{"compound": "tetragonal Mo-Cu-Rh-Al compound Mo10CuRhAl4", "space_group": "I-42m", "method": "PET-OMAD-S (machine-learned potential)", "Hill-averaged shear modulus GH [GPa]": 104.3, "VRH Young's modulus [GPa]": 270.0, "maximum zone-centre phonon frequency ω_max of the modelled cell [1/cm]": 373.5, "Mo5CuAl2–Mo5RhAl2 mixing energy (P-4m2 endmembers as reference) [meV/atom]": 0.222, "Poisson's ratio (Voigt–Reuss–Hill average)": 0.295, "isotropic aggregate VP [km s⁻¹]": 6.413}
{"compound": "(001)-oriented cubic Sb5Se8 surface", "space_group": "F-43m", "system": "5.8 Å film", "method": "DFT (PBEsol)", "specific surface energy [J m⁻²]": 0.13}
{"compound": "Nb2CSe2", "system": "point defect Si_{C} in a sheet, 1 in 9", "method": "PET-OMAD-S (machine-learned potential)", "substitutional energy [eV]": 1.77}
{"compound": "monoclinic LaNa2SbTe3S", "space_group": "Pm", "method": "PBEsol+SOC", "computed bandgap [eV]": 0.98}
{"compound": "hexagonal Ca-Hg-Sn compound CaHgSn", "space_group": "P6_3mc", "method": "r2SCAN meta-GGA", "density of electronic states g(E) within roughly 0.2 eV on either side of the Fermi level [states/eV per atom]": 0.120}
{"compound": "hexagonal Mn2Ge (manganese germanide)", "space_group": "P6_3/mmc", "system": "(10-10) slab, 3.6 Å film", "method": "HSE06 hybrid DFT", "remark": "doubtful: it includes the strain energy of another functional's geometry", "specific surface energy [J m⁻²]": 0.64}
{"compound": "cubic ScZr3O (scandium zirconium oxide)", "space_group": "Pm-3m", "method": "r2SCAN meta-GGA", "V/N [Å^3/atom]": 18.9}
{"compound": "Ir2ZnGa", "space_group": "P4/mmm", "system": "(110) surface, 6.4 Å film", "method": "TM", "density of electronic states g(E) within roughly 0.2 eV on either side of the Fermi level [states/eV per atom]": 0.652}